{"formula": "InSc2N3", "sg": "I4/mmm, No. 139", "xc": "r2SCAN meta-GGA", "volume per atom [Å^3/atom]": 11.9}
{"formula": "Nb7Au", "sg": "P4/mmm", "xc": "DFT (PBEsol)", "remark": "without LO-TO splitting", "ω_max(Γ) [cm^-1]": 245}
{"formula": "AlLuSi", "sg": "Cmcm, No. 63", "xc": "r2SCAN meta-GGA", "e-ph coupling constant": 0.269, "mean free path le of conduction electrons at 300 K [nm]": 14.32}
{"formula": "zinc-blende Si0.5Ge0.5", "case": "uniaxial [110] strain of +0.75%", "xc": "SevenNet-l3i5 (machine-learned potential)", "volume per atom [Å^3/atom]": 21.9}
{"formula": "Li2BaS2", "sg": "I4/mmm", "xc": "HSE06 hybrid DFT", "volume per atom [Å^3/atom]": 20.1}
{"formula": "ordered Cs0.25Na0.25K0.5I", "sg": "P2/m, No. 10", "xc": "HISS", "calculated Eg [eV]": 4.94}
{"formula": "BeCd4Te5", "sg": "Imm2, No. 44", "xc": "DFT (PBEsol)", "remark": "doubtful", "static relative permittivity": 11.5}
{"formula": "ZrCu3S4", "sg": "P-43m", "xc": "HSE06 hybrid DFT", "remark": "without LO-TO splitting", "ω_max(Γ) [cm^-1]": 417}